According to DFT-r2SCAN, the N(i) defect in Mo2C [Pbcn] (other low-energy N position, 6 Mo + 2 C coordination, distance to nearest ideal Mo site 2.07 Å) has a vibrational energy ħω of N in the fixed host (lowest of three modes) of 54 meV, a vibrational energy ħω of N in the fixed host (middle of three modes) of 60 meV and a vibrational energy ħω of N in the fixed host (highest of three modes) of 70 meV.

According to DFT-r2SCAN, nitrogen trapped by the boron vacancy in HfB2 [P6/mmm] (N coordinated by 2 B) has a vibrational energy ħω of N in the fixed host (lowest of three modes) of 29 meV, a vibrational energy ħω of N in the fixed host (middle of three modes) of 54 meV and a vibrational energy ħω of N in the fixed host (highest of three modes) of 62 meV.